According to r²SCAN, a Ga atom (bonded to 4 O; 3.42 Å from the defect) at an O vacancy with one H 3.4 Å away (charge -1; as H on metal; the missing O was bonded to 2 In, 1 Ga and 1 Zn; the metals nearest to the vacant site are In at 1.5 Å, In at 1.8 Å, In at 2.6 Å, In at 2.8 Å and Ga at 3.4 Å) in a-InGaZnO (In:Ga:Zn = 2:3:1) (remark: such values missed their lab check; a learned potential made the glass; metals trap two of the electrons, and in HSE06 such forms are almost never as stable as charge +1; the sign means little, as η is near 1) has a ⁷¹Ga quadrupole coupling constant (C_Q) of -14.8 MHz and an electric-field-gradient (EFG) asymmetry η of 0.93. At the r2SCAN+rVV10 level, Si(111), with one H on each top Si atom, after adsorbing 3.5 H per nm² (1.15 nm² cell) (remark: a rebuilt layer, which a real surface needn't reach; this method missed its lab check on level shifts) shows an E_VBM − E_vac for the upper half of the slab of -4.95 eV and a lowest unoccupied eigenvalue of the upper half of the slab, aligned to the vacuum level of -3.58 eV. At the RPBE level, Pt migration along the Σ5 (210)[001] symmetric tilt grain boundary in fcc Rh (remark: the same calculation in r2SCAN missed its lab check) shows a substitutional Pt energy relative to the most stable Pt site there of 0.00 eV, a substitutional platinum–rhodium vacancy pair energy relative to the most stable platinum state there of 1.03 eV and an energy penalty for Pt as an interstitial or interstitialcy relative to its most stable state there of 1.10 eV. According to r²SCAN, an O atom (bonded to 4 Zn; 3.06 Å from the defect) at an O vacancy holding one H (charge +1; as H on metal; the missing O was bonded to 1 In and 3 Zn; nearest metals In at 1.8 Å, Zn at 2.1 Å, Zn at 2.2 Å, Zn at 2.2 Å and In at 3.3 Å) in amorphous indium zinc oxide with an atomic In:Zn ratio of 1:3 (remark: such values missed their lab check; a learned potential made the glass) has an oxygen-17 quadrupolar coupling C_Q of -2.12 MHz and an electric-field-gradient (EFG) asymmetry η of 0.69.